With RPBE//rev-vdW-DF2, we obtain for Al(CH3)2 adsorbed on Al-terminated RuAl(100) precovered with 2.5 acac per nm² (1.61 nm² cell, acac: acetylacetonate) (remark: the same calculation in rev-vdW-DF2 missed its lab check on clean surfaces) a formation energy (against Al(s), CH4(g) and H2(g)) of 2.08 eV.